Calculated properties

Within r2SCAN + T-matrix and Boltzmann transport, Fe incorporated on the Ga sublattice (Fe_Ga) in beta-gallium(III) oxide (octahedral Ga site, charge +2, 3 unpaired electrons, no free-carrier scattering, 1e20 defects/cm³, averaged over directions) (remark: this method missed its lab check on dopants that give free carriers; leaves out scattering by the defect's spin or reorientation; the change in the bonds probably reaches beyond the atoms calculated) is found to have a lattice thermal conductivity at 300 K with defect scattering from the mass difference only of 18.7 W/(m·K).
Within HSE06 (partly with r2SCAN force constants) + T-matrix and Boltzmann transport, Pt incorporated on the Al sublattice (Pt_Al) in wurtzite aluminum nitride (P6_3mc, #186) (defect charge -3, Pt in a relaxed off-site position, scattering by free carriers excluded, 1e20 defects per cm³, mean over crystal directions) (remark: the same calculation in r2SCAN missed its lab check on dopants that give free carriers; the defect's scattering is probably a little low) is found to have a κ_lat at 300 K with the defect modeled as a pure force-constant perturbation of 128 W/(m·K).
Within PBEsol (partly with r2SCAN force constants) + T-matrix and Boltzmann transport, a substitutional Sc atom (Sc_C) in diamond (carbon) (q = -1, without phonon-carrier scattering) (remark: the same calculation in r2SCAN missed its lab check on dopants that give free carriers; may not be converged in the phonon mesh; from a small supercell, whose images affect the defect strongly) is found to have a 300 K lattice thermal conductivity at a defect density of 1E17 cm-3 of 2290 W/(m·K), a kL (300 K, defect conc. 1e18 cm⁻³) of 2150 W/(m·K), a lattice thermal conductivity κl (300 K, 1e19 defects/cm³) of 1460 W/(m·K) and a lattice thermal conductivity at 300 K for a defect concentration of 1 × 10²⁰ cm⁻³ of 461 W/(m·K).
A Fe interstitial defect (Fe_i) in 4H-silicon carbide (P6_3mc, #186) (4H phase, defects with charge -2, ignoring phonon scattering by free carriers, mean over crystal directions) was studied in PBEsol (partly with r2SCAN force constants) + T-matrix and Boltzmann transport (remark: the same calculation in r2SCAN missed its lab check on dopants that give free carriers; the defect's scattering is probably a little low; rough, as it's largely extrapolated to long waves; from a small supercell, whose images affect the defect strongly), where its kL (300 K, defect conc. 1e21 cm⁻³) equals 72.5 W/(m·K).
Mg incorporated on the Be sublattice (Mg_Be) in wurtzite beryllium oxide (defect charge q = 0, orientation-averaged) was studied in r2SCAN + T-matrix and Boltzmann transport (remark: this method missed its lab check), where its 300 K lattice thermal conductivity at a defect density of 1E17 cm-3 equals 353 W/(m·K), its kL (300 K, defect conc. 1e18 cm⁻³) equals 350 W/(m·K), its lattice thermal conductivity κl (300 K, 1e19 defects/cm³) equals 321 W/(m·K), its lattice thermal conductivity at 300 K for a defect concentration of 1 × 10²⁰ cm⁻³ equals 199 W/(m·K) and its kL (300 K, defect conc. 1e21 cm⁻³) equals 71.2 W/(m·K).
Within PBEsol (partly with r2SCAN force constants) + T-matrix and Boltzmann transport, an As interstitial defect (As_i) in alpha-aluminum oxide (R-3c, #167) ([defect] = 1×10²⁰ cm⁻³, q = +3, ignoring scattering from mobile carriers) (remark: the same calculation in r2SCAN missed its lab check on dopants that give free carriers; the defect's scattering is probably a little low) is found to have a κL (⊥ c, 300 K) of 23.8 W/(m·K) and a c-axis lattice thermal conductivity κL at 300 K of 24.3 W/(m·K).
Within PBEsol (partly with r2SCAN force constants) + T-matrix and Boltzmann transport, F incorporated on the N sublattice (F_N) in wurtzite gallium nitride (q = +2, defect density 1×10²⁰ cm⁻³, without phonon-carrier scattering, orientational average) (remark: the same calculation in r2SCAN missed its lab check on dopants that give free carriers; the defect's scattering is probably a little low) is found to have a κ_lat at 300 K with the defect modeled as a pure force-constant perturbation of 115 W/(m·K).
Within r2SCAN + T-matrix and Boltzmann transport, H incorporated on the As sublattice (H_As) in cubic boron arsenide (F-43m, #216) (q = -1, S = 1/2, H relaxed off-site, no electron-phonon scattering) (remark: this method missed its lab check on dopants that give free carriers; leaves out scattering by the defect's spin or reorientation) is found to have a 300 K lattice thermal conductivity at a defect density of 1E17 cm-3 of 1410 W/(m·K), a kL (300 K, defect conc. 1e18 cm⁻³) of 1100 W/(m·K), a lattice thermal conductivity κl (300 K, 1e19 defects/cm³) of 403 W/(m·K) and a lattice thermal conductivity at 300 K for a defect concentration of 1 × 10²⁰ cm⁻³ of 106 W/(m·K).
A Ni interstitial defect (Ni_i) in zincblende indium phosphide (F-43m, #216) (charge q = 0, n_def = 1×10²⁰ cm⁻³) was studied in HSE06 (partly with r2SCAN force constants) + T-matrix and Boltzmann transport (remark: the same calculation in r2SCAN missed its lab check; rough, as an atom is too loosely held to be harmonic), where its κ_lat at 300 K with defect-induced IFC changes alone (defect mass set to zero) equals 34.5 W/(m·K).
Oxygen vacancies in baddeleyite-type hafnia (+2 charge state at the 4-fold coordinated O site, 1 × 10²⁰ defects per cm³, phonon scattering by free carriers omitted, cell with a < b < c) was studied in r2SCAN + T-matrix and Boltzmann transport (remark: this method missed its lab check on dopants that give free carriers; the defect's scattering is probably a little low; the host's anharmonic force constants fit less well than usual; a lower structure may have been missed; this charge state may not be the stable one), where its lattice thermal conductivity κ_lat in the [100] direction at 300 K equals 10.7 W/(m·K), its κL along b at 300 K equals 11.4 W/(m·K) and its lattice thermal conductivity perpendicular to the ab plane at 300 K equals 9.11 W/(m·K).
Within PBEsol (partly with r2SCAN force constants) + T-matrix and Boltzmann transport, O incorporated on the P sublattice (O_P) in zincblende boron phosphide (F-43m, #216) (neutral charge state, 1 unpaired electron, defect concentration 1 × 10²⁰ cm⁻³) (remark: the same calculation in r2SCAN missed its lab check; leaves out scattering by the defect's spin or reorientation; from a small supercell, whose images affect the defect strongly) is found to have a lattice thermal conductivity at 300 K with defect scattering from the mass difference only of 404 W/(m·K) and a κ_lat at 300 K with the defect modeled as a pure force-constant perturbation of 218 W/(m·K).
A substitutional Ta atom (Ta_Si) in c-silicon (q = -1, 2S = 2, no scattering by free electrons or holes) was studied in PBEsol (partly with r2SCAN force constants) + T-matrix and Boltzmann transport (remark: the same calculation in r2SCAN missed its lab check on dopants that give free carriers; leaves out scattering by the defect's spin or reorientation; from a small supercell, whose images affect the defect strongly), where its 300 K lattice thermal conductivity at a defect density of 1E17 cm-3 equals 129 W/(m·K), its kL (300 K, defect conc. 1e18 cm⁻³) equals 119 W/(m·K), its lattice thermal conductivity κl (300 K, 1e19 defects/cm³) equals 91.4 W/(m·K) and its lattice thermal conductivity at 300 K for a defect concentration of 1 × 10²⁰ cm⁻³ equals 44.2 W/(m·K).
Within HSE06 (partly with r2SCAN force constants) + T-matrix and Boltzmann transport, Hf on Ge's site in rutile GeO2 (P42/mnm) (neutral, averaged over directions) (remark: the same calculation in r2SCAN missed its lab check) is found to have a 300 K lattice thermal conductivity at a defect density of 1E17 cm-3 of 52.4 W/(m·K), a kL (300 K, defect conc. 1e18 cm⁻³) of 52.0 W/(m·K), a lattice thermal conductivity κl (300 K, 1e19 defects/cm³) of 49.4 W/(m·K), a lattice thermal conductivity at 300 K for a defect concentration of 1 × 10²⁰ cm⁻³ of 37.5 W/(m·K) and a kL (300 K, defect conc. 1e21 cm⁻³) of 17.6 W/(m·K).
Within HSE06 (partly with r2SCAN force constants) + T-matrix and Boltzmann transport, Ga incorporated on the Zn sublattice (Ga_Zn) in B4 zinc oxide (+1 charge state, excluding phonon scattering by free carriers, isotropic average) (remark: the same calculation in r2SCAN missed its lab check on dopants that give free carriers; the defect's scattering is probably a little low) is found to have a 300 K lattice thermal conductivity at a defect density of 1E17 cm-3 of 54.1 W/(m·K), a kL (300 K, defect conc. 1e18 cm⁻³) of 54.1 W/(m·K), a lattice thermal conductivity κl (300 K, 1e19 defects/cm³) of 53.7 W/(m·K), a lattice thermal conductivity at 300 K for a defect concentration of 1 × 10²⁰ cm⁻³ of 50.0 W/(m·K) and a kL (300 K, defect conc. 1e21 cm⁻³) of 33.6 W/(m·K).
Within HSE06 (partly with r2SCAN force constants) + T-matrix and Boltzmann transport, Ag on Ga's site in zinc-blende GaAs (F-43m) (charge -2, no free-carrier scattering) (remark: the same calculation in r2SCAN missed its lab check on dopants that give free carriers; the defect's scattering is probably a little low) is found to have a 300 K lattice thermal conductivity at a defect density of 1E17 cm-3 of 46.1 W/(m·K), a kL (300 K, defect conc. 1e18 cm⁻³) of 45.1 W/(m·K), a lattice thermal conductivity κl (300 K, 1e19 defects/cm³) of 39.6 W/(m·K), a lattice thermal conductivity at 300 K for a defect concentration of 1 × 10²⁰ cm⁻³ of 25.7 W/(m·K) and a kL (300 K, defect conc. 1e21 cm⁻³) of 11.7 W/(m·K).
O on N's site in wurtzite InN (P63mc) (charge +1, no free-carrier scattering, 1e20 defects/cm³, averaged over directions) was studied in PBEsol (partly with r2SCAN force constants) + T-matrix and Boltzmann transport (remark: the same calculation in r2SCAN missed its lab check on dopants that give free carriers; the defect's scattering is probably a little low; the host's gap nearly or wholly closes in this functional), where its κ_lat at 300 K with the defect modeled as a pure force-constant perturbation equals 93.5 W/(m·K).
P incorporated on the Zn sublattice (P_Zn) in indium gallium zinc oxide (ZnInGaO4) (R3m, #160) (modeled as ordered, 1 x 10^20 defects per cm^3 of charge +3, ignoring phonon scattering by free carriers, mean over all directions) was studied in HSE06 (partly with r2SCAN force constants) + T-matrix and Boltzmann transport (remark: the same calculation in r2SCAN missed its lab check on dopants that give free carriers; the defect's scattering is probably a little low; the real, disordered material conducts heat much less well), where its κ_lat at 300 K with the defect modeled as a pure force-constant perturbation equals 16.7 W/(m·K).
B on As's site in zinc-blende InAs (F-43m) (charge -2, no free-carrier scattering) was studied in r2SCAN + T-matrix and Boltzmann transport (remark: this method missed its lab check on dopants that give free carriers; the defect's scattering is probably a little low; the host's gap nearly or wholly closes in this functional), where its 300 K lattice thermal conductivity at a defect density of 1E17 cm-3 equals 24.2 W/(m·K), its kL (300 K, defect conc. 1e18 cm⁻³) equals 24.1 W/(m·K), its lattice thermal conductivity κl (300 K, 1e19 defects/cm³) equals 23.1 W/(m·K), its lattice thermal conductivity at 300 K for a defect concentration of 1 × 10²⁰ cm⁻³ equals 18.0 W/(m·K) and its kL (300 K, defect conc. 1e21 cm⁻³) equals 9.19 W/(m·K).
Within r2SCAN + T-matrix and Boltzmann transport, F incorporated on the N sublattice (F_N) in c-boron nitride (charge q = 0, n_def = 1×10²⁰ cm⁻³) (remark: this method missed its lab check; rough, as a distortion around the defect is nearly unstable) is found to have a κ_lat at 300 K with boundary scattering (L = 20 nm) of 55.1 W/(m·K), a κ_lat at 300 K with boundary scattering (L = 100 nm) of 131 W/(m·K) and a κ_lat at 300 K with boundary scattering (L = 1000 nm) of 218 W/(m·K).
O incorporated on the P sublattice (O_P) in zincblende gallium phosphide (F-43m, #216) ([defect] = 1×10²⁰ cm⁻³, q = +1, ignoring scattering from mobile carriers) was studied in PBEsol (partly with r2SCAN force constants) + T-matrix and Boltzmann transport (remark: the same calculation in r2SCAN missed its lab check on dopants that give free carriers; the defect's scattering is probably a little low; rough, as an atom is too loosely held to be harmonic), where its κ_lat at 300 K with boundary scattering (L = 20 nm) equals 6.49 W/(m·K), its κ_lat at 300 K with boundary scattering (L = 100 nm) equals 13.4 W/(m·K) and its κ_lat at 300 K with boundary scattering (L = 1000 nm) equals 20.8 W/(m·K).
C incorporated on the O sublattice (C_O) in c-indium(III) oxide (q = +4, C relaxed off-site to a vacancy–interstitial-like geometry, no electron–phonon scattering, defect density 1e20 cm⁻³) was studied in HSE06 (partly with r2SCAN force constants) + T-matrix and Boltzmann transport (remark: the same calculation in r2SCAN missed its lab check on dopants that give free carriers; the change in the bonds probably reaches beyond the atoms calculated; rough, as an atom is too loosely held to be harmonic), where its lattice thermal conductivity at 300 K with defect scattering from the mass difference only equals 12.8 W/(m·K).
Within r2SCAN + T-matrix and Boltzmann transport, a H interstitial defect (H_i) in zincblende aluminum arsenide ([defect] = 1×10²⁰ cm⁻³, q = +1, ignoring scattering from mobile carriers) (remark: this method missed its lab check on dopants that give free carriers; the defect's scattering is probably a little low; rough, as an atom is too loosely held to be harmonic) is found to have a κ_lat at 300 K with boundary scattering (L = 20 nm) of 7.23 W/(m·K), a κ_lat at 300 K with boundary scattering (L = 100 nm) of 15.2 W/(m·K) and a κ_lat at 300 K with boundary scattering (L = 1000 nm) of 25.0 W/(m·K).
Au incorporated on the Si sublattice (Au_Si) in zincblende GeSi (F-43m, #216) (ordered model, q = -1, without phonon-carrier scattering) was studied in HSE06 (partly with r2SCAN force constants) + T-matrix and Boltzmann transport (remark: the same calculation in r2SCAN missed its lab check on dopants that give free carriers; rough, as its electronic state depends on the k-points; the real, disordered material conducts heat much less well; the force constants are rough), where its 300 K lattice thermal conductivity at a defect density of 1E17 cm-3 equals 129 W/(m·K), its kL (300 K, defect conc. 1e18 cm⁻³) equals 108 W/(m·K), its lattice thermal conductivity κl (300 K, 1e19 defects/cm³) equals 68.0 W/(m·K) and its lattice thermal conductivity at 300 K for a defect concentration of 1 × 10²⁰ cm⁻³ equals 27.5 W/(m·K).
Within HSE06 (partly with r2SCAN force constants) + T-matrix and Boltzmann transport, P on Si's site in beta-Si3N4 (P63/m) (charge -1, P relaxed off the site, like an interstitial beside a vacancy, no free-carrier scattering, 1e20 defects/cm³, averaged over directions) (remark: the same calculation in r2SCAN missed its lab check on dopants that give free carriers; the defect's scattering is probably a little low; this method makes the pure crystal's conductivity far too high) is found to have a κ_lat at 300 K with the defect modeled as a pure force-constant perturbation of 114 W/(m·K).
C on Sb's site in zinc-blende GaSb (F-43m) (charge -1, no free-carrier scattering, 1e20 defects/cm³) was studied in HSE06 (partly with r2SCAN force constants) + T-matrix and Boltzmann transport (remark: the same calculation in r2SCAN missed its lab check on dopants that give free carriers; the defect's scattering is probably a little low), where its κ_lat at 300 K with boundary scattering (L = 20 nm) equals 3.50 W/(m·K), its κ_lat at 300 K with boundary scattering (L = 100 nm) equals 7.16 W/(m·K) and its κ_lat at 300 K with boundary scattering (L = 1000 nm) equals 15.0 W/(m·K).
Within HSE06 (partly with r2SCAN force constants) + T-matrix and Boltzmann transport, a substitutional Y atom (Y_Ge) in diamond-cubic germanium (charge state +1, off-center Y, free-carrier scattering neglected) (remark: the same calculation in r2SCAN missed its lab check on dopants that give free carriers; from a small supercell, whose images affect the defect strongly; rough, as an atom is too loosely held to be harmonic) is found to have a 300 K lattice thermal conductivity at a defect density of 1E17 cm-3 of 66.1 W/(m·K), a kL (300 K, defect conc. 1e18 cm⁻³) of 63.0 W/(m·K), a lattice thermal conductivity κl (300 K, 1e19 defects/cm³) of 48.9 W/(m·K) and a lattice thermal conductivity at 300 K for a defect concentration of 1 × 10²⁰ cm⁻³ of 23.5 W/(m·K).